Computed values

Q: What does r2SCAN give for SrIr2GaSi (P4/nmm)?
A: The EFG Vzz (Sr) is 3.15 ×10²¹ V/m², the (Vxx − Vyy)/Vzz at the Sr site is 0.00, the magnitude of CQ(Sr) is 23.2 MHz, the highest NQR transition frequency for Sr is 3.87 MHz, the EFG Vzz (Ga) is -1.81 ×10²¹ V/m² and the (Vxx − Vyy)/Vzz at the Ga site is 0.00.

Q: What does r2SCAN give for delta-TaON?
A: The EFG Vzz (Ta) is 21.2 ×10²¹ V/m², the (Vxx − Vyy)/Vzz at the Ta site is 0.22, the magnitude of CQ(Ta) is 1627 MHz, the highest NQR transition frequency for Ta is 347 MHz, the EFG Vzz (O) is -1.72 ×10²¹ V/m² and the (Vxx − Vyy)/Vzz at the O site is 0.74.

Q: What does r2SCAN give for HoMn2 (Fd-3m)?
A: The EFG Vzz (Mn) is -2.03 ×10²¹ V/m², the (Vxx − Vyy)/Vzz at the Mn site is 0.96, the magnitude of CQ(Mn) is 16.2 MHz and the highest NQR transition frequency for Mn is 4.31 MHz.

Q: What does r2SCAN+U give for MgCr3(SO4)6 (P1)?
A: The EFG Vzz (Mg) is -2.02 ×10²¹ V/m², the (Vxx − Vyy)/Vzz at the Mg site is 0.79, the magnitude of CQ(Mg) is 9.72 MHz and the highest NQR transition frequency for Mg is 2.66 MHz.

Q: What does r2SCAN give for Cu2PdSiS4 (I-42m)?
A: The EFG Vzz (S) is 7.46 ×10²¹ V/m², the (Vxx − Vyy)/Vzz at the S site is 0.73, the magnitude of CQ(S) is 12.5 MHz and the highest NQR transition frequency for S is 6.79 MHz.

Q: What does r2SCAN give for Sr2NiPdN (P4/mmm)?
A: The EFG Vzz (Sr) is -11.0 ×10²¹ V/m², the (Vxx − Vyy)/Vzz at the Sr site is 0.69, the magnitude of CQ(Sr) is 80.9 MHz, the highest NQR transition frequency for Sr is 13.0 MHz, the EFG Vzz (Ni) is -2.51 ×10²¹ V/m² and the (Vxx − Vyy)/Vzz at the Ni site is 0.00.

Q: What does r2SCAN give for V4C2SbS (P-6m2)?
A: The EFG Vzz (C) is 0.44 ×10²¹ V/m², the (Vxx − Vyy)/Vzz at the C site is 0.00, the EFG Vzz (Sb) is -24.5 ×10²¹ V/m², the (Vxx − Vyy)/Vzz at the Sb site is 0.00, the magnitude of CQ(Sb) is 322 MHz and the highest NQR transition frequency for Sb is 96.6 MHz.

Task: estimate the r2SCAN result for ScAgSn2 (P4/mmm).
Answer: EFG Vzz (Sn) 18.3 ×10²¹ V/m² and (Vxx − Vyy)/Vzz at the Sn site 0.53

Q: What does r2SCAN give for Sc3AgO (Pm-3m)?
A: The EFG Vzz (Sc) is -0.69 ×10²¹ V/m², the (Vxx − Vyy)/Vzz at the Sc site is 0.00, the magnitude of CQ(Sc) is 3.68 MHz, the highest NQR transition frequency for Sc is 0.789 MHz, the EFG Vzz (Ag) is 0.00 ×10²¹ V/m² and the EFG Vzz (O) is 0.00 ×10²¹ V/m².

Q: What does r2SCAN give for Sr2GaGe (Amm2)?
A: The EFG Vzz (Ga) is -2.60 ×10²¹ V/m², the (Vxx − Vyy)/Vzz at the Ga site is 0.19, the magnitude of CQ(Ga) is 10.7 MHz, the highest NQR transition frequency for Ga is 5.41 MHz, the EFG Vzz (Ge) is -4.86 ×10²¹ V/m² and the (Vxx − Vyy)/Vzz at the Ge site is 0.89.

Q: What does r2SCAN+rVV10 give for Rb3TlPu3Se8 (R-3m)?
A: The EFG Vzz (Rb) is -4.56 ×10²¹ V/m², the (Vxx − Vyy)/Vzz at the Rb site is 0.52, the magnitude of CQ(Rb) is 14.7 MHz, the highest NQR transition frequency for Rb is 7.68 MHz, the EFG Vzz (Tl) is 0.36 ×10²¹ V/m² and the (Vxx − Vyy)/Vzz at the Tl site is 0.00.

Task: estimate the r2SCAN result for Y2RhSnSi (C2/m).
Answer: EFG Vzz (Rh) 4.54 ×10²¹ V/m², (Vxx − Vyy)/Vzz at the Rh site 0.02, EFG Vzz (Sn) 14.1 ×10²¹ V/m², (Vxx − Vyy)/Vzz at the Sn site 0.43, EFG Vzz (Si) 2.85 ×10²¹ V/m² and (Vxx − Vyy)/Vzz at the Si site 0.94